Simulation summary

The (11-23) face of Dy2Fe14Al3 (R-3m, No. 166) was studied in r2SCAN meta-GGA, where its surface energy equals 1.85 J/m². Sr4BiO7 (P21, No. 4) was studied in r2SCAN+rVV10, where its volume equals 15.9 Å³ per atom. Within r2SCAN meta-GGA, KCu2TaSe4 (Ama2, No. 40) is found to have a computed least direct gap of 1.91 eV. TbMn4Si2 (Cmmm, No. 65) was studied in r2SCAN meta-GGA, where its density equals 6.61 g/cm³, its energy above competing phases equals 21 meV/atom and its states at Fermi level equals 0.32 per eV per atom.